YRhGe [Pnma], (101) face; r²SCAN; surface formation energy 1.2 J/m^2
RbTi2OSe2 [P4/mmm], (001) face; r²SCAN; surface formation energy 0.3 J/m^2
Cu2CdGeTe2S2 [C2], (100) face; r2SCAN+rVV10; surface formation energy 0.4 J/m^2
Ta2WSn [P4_2/mmc], (210) face; r²SCAN; surface formation energy 2.4 J/m^2